MgZnSe2 (space group P-4m2), Pd on Zn's site, an ordered alloy | r²SCAN+rVV10 with HSE06 band edges (remark: less sure for a partly filled d or f shell; the host's gap may be too narrow) | charge-state transition level (+/0) referenced to the VBM 0.62 eV | charge-state transition level (+/0) under the CBM 2.32 eV | charge-state transition level (0/-) referenced to the VBM 1.69 eV | charge-state transition level (0/-) under the CBM 1.26 eV
α-cristobalite SiO2(101) surface with 4.9 single silanol groups per nm², band of the O-H stretch of weakly hydrogen-bonded OH bonded to Si (the higher in wavenumber of 2 such; 2 modes per cell) at the reacting site before the step O-H* + SiMe2(NMe2)2 → O-SiMe2(NMe2)* + HNMe2, 1.6 nm² cell | GGA-PBEsol (remark: not checked against measurements) | IR intensity per cell with the field normal to the surface 2.9 km/mol
inward Cl diffusion at the δ-Ni2Si(100) surface with Ni termination, axes b < a < c, 1.9 Cl atoms/nm², from its most stable site on the surface to that 2.15 to 4.3 Å deep | r²SCAN+rVV10 + harmonic transition-state theory on rescaled rev-vdW-DF2 geometries and vibrations (remark: not checked against measurements; a whole plane shifted sideways, so it may depend on the slab's size; the saddle leads to a state with a displaced host atom) | log₁₀(k/s⁻¹) at 200 °C -75.2 | log₁₀(k/s⁻¹) at 300 °C -60.0 | log₁₀(k/s⁻¹) at 400 °C -49.2
HfSiO4 (space group I41/amd), Si on Hf's site next to Ti on Hf's site, in its lowest form at each charge | HSE06 (remark: not checked against measurements) | ΔV_rel (q = -1, EF = EV) -9.2 Å³ | relaxation volume for q = -1, EF at the CBM -13.1 Å³